{"compound": "fibrous red P", "space_group": "No. 2", "method": "r2SCAN+rVV10", "mean electron mass [electron masses]": 1.10, "observed": "P (black phosphorus, Cmce): electron mass = 0.12 m_e (single crystal, cyclotron mass, field perpendicular to bc plane, 10.4 meV, cyclotron resonance)"}
{"compound": "Co2Ta2O7", "space_group": "No. 12", "method": "r2SCAN+U", "mean electron mass [electron masses]": 2.70}
{"compound": "CuC4ONH7Cl", "space_group": "No. 12", "method": "r2SCAN+rVV10", "mean electron mass [electron masses]": 3.80}
{"compound": "Cd3In2Se3S3", "space_group": "No. 146", "method": "r2SCAN+rVV10", "mean electron mass [electron masses]": 0.20}
{"compound": "TlUSbO6", "space_group": "No. 74", "method": "r2SCAN meta-GGA", "mean electron mass [electron masses]": 21.00}
{"compound": "RbK2Br3", "space_group": "No. 71", "method": "r2SCAN+rVV10", "mean electron mass [electron masses]": 0.39}
{"compound": "Ti3SIBr6", "space_group": "No. 156", "method": "r2SCAN+U+rVV10", "mean electron mass [electron masses]": 2.80}
{"compound": "La2CoScO6", "space_group": "No. 225", "method": "r2SCAN+U", "mean electron mass [electron masses]": 0.98}
{"compound": "K2CdPt2O6", "space_group": "No. 12", "method": "r2SCAN meta-GGA", "mean electron mass [electron masses]": 1.90}
{"compound": "zinc-blende MnSe", "space_group": "F-43m", "method": "r2SCAN meta-GGA", "mean electron mass [electron masses]": 1.30}
{"compound": "Ba5TiN4F2", "space_group": "No. 38", "method": "r2SCAN meta-GGA", "mean electron mass [electron masses]": 0.89}
{"compound": "Li6CuF8", "space_group": "No. 139", "method": "r2SCAN meta-GGA", "mean electron mass [electron masses]": 7.30}
{"compound": "SbF5", "space_group": "No. 15", "method": "r2SCAN+rVV10", "mean electron mass [electron masses]": 0.86}
{"compound": "RbBe2PuCl8", "space_group": "No. 148", "method": "r2SCAN+rVV10", "mean electron mass [electron masses]": 35.00}
{"compound": "Tl3BiSb2Te6", "space_group": "No. 12", "method": "r2SCAN+rVV10", "mean electron mass [electron masses]": 0.14}
{"compound": "NaOsBr6", "space_group": "No. 15", "method": "r2SCAN+rVV10", "mean electron mass [electron masses]": 2.80}
{"compound": "Na2PuSe3", "space_group": "C2/m", "method": "r2SCAN+rVV10", "mean electron mass [electron masses]": 13.00}
{"compound": "CuMn2V3(PO4)6", "space_group": "No. 1", "method": "r2SCAN+U", "mean electron mass [electron masses]": 35.00}
{"compound": "SrLa2Te4", "space_group": "No. 63", "method": "r2SCAN+rVV10", "mean electron mass [electron masses]": 0.61}
{"compound": "PbGa2I2Br2", "space_group": "C2/m", "method": "r2SCAN+rVV10", "mean electron mass [electron masses]": 0.50}
{"compound": "CoRhF6", "space_group": "No. 2", "method": "r2SCAN+U", "mean electron mass [electron masses]": 5.50}
{"compound": "CdMnSnCl6", "space_group": "No. 163", "method": "r2SCAN+U+rVV10", "mean electron mass [electron masses]": 1.10}
{"compound": "RbBiCuBr6", "space_group": "No. 1", "method": "r2SCAN+rVV10", "mean electron mass [electron masses]": 22.00}
{"compound": "NiCr2Ti3(PO4)6", "space_group": "No. 1", "method": "r2SCAN+U", "mean electron mass [electron masses]": 25.00}
{"compound": "C14H9Cl2N", "space_group": "No. 2", "method": "r2SCAN+rVV10", "mean electron mass [electron masses]": 12.00}
{"compound": "CaCmV2O6", "space_group": "No. 7", "method": "r2SCAN+U", "mean electron mass [electron masses]": 3.00}
{"compound": "C14H14Cl2Zr", "space_group": "No. 15", "method": "r2SCAN+rVV10", "mean electron mass [electron masses]": 17.00}
{"compound": "Sr2CaAl2P4", "space_group": "No. 12", "method": "r2SCAN meta-GGA", "mean electron mass [electron masses]": 0.33}
{"compound": "LiBiNpS4", "space_group": "Imma", "method": "r2SCAN+rVV10", "mean electron mass [electron masses]": 9.70}
{"compound": "Ti2Se9", "space_group": "No. 2", "method": "r2SCAN+rVV10", "mean electron mass [electron masses]": 1.40}
{"compound": "C6H15NO8", "space_group": "P21", "method": "r2SCAN+rVV10", "mean electron mass [electron masses]": 7.80}
{"compound": "K4SnO4", "space_group": "No. 2", "method": "r2SCAN meta-GGA", "mean electron mass [electron masses]": 0.48}